Simulation summary

rutile (TiO2), substitutional Cu on the Ti site, charge 0, spin 3/2, about C1 symmetry, nucleus: Ti with 6 O at 1.81 to 2.14 Å, 3.06 Å from the atom with the most spin | PBEsol on HSE06 geometries (remark: hardly checked against measurements for such a metal; a lower, rearranged state exists) | isotropic ⁴⁷Ti hyperfine coupling a: 0.94 MHz | axial ⁴⁷Ti hyperfine coupling b (A∥ = a + 2b): -0.12 MHz